Calculated properties

- GaP(001)-(2×2):H, reaction P2(g) → P2* (adsorption of a growth species), one H on each dimer, 1.18 nm² cell: r2SCAN+rVV10 (remark: its k-points omit Γ, so the gap may be too wide) highest occupied level of the slab (before adsorption, relative to vacuum) -5.05 eV, lowest unoccupied level of the slab (before adsorption, relative to vacuum) -3.16 eV, highest occupied level of the slab (with the molecule adsorbed, relative to vacuum) -5.14 eV, lowest unoccupied level of the slab (with the molecule adsorbed, relative to vacuum) -3.95 eV
- hydroxylated (-111)-oriented monoclinic HfO2 surface with 2.3 × 10¹⁴ terminal and 2.3 × 10¹⁴ bridging OH per cm², band of the O-H stretch of hydrogen-bonded OH bonded to two Hf (3 modes per cell), cell covering 1.3 square nanometres: r2SCAN+rVV10 mean length of the stretching bonds 0.997 Å, Cartesian force constant between the bond's two atoms (along the bond) 34.0 eV/Å², hydrogen-bond length from H to O 1.73 Å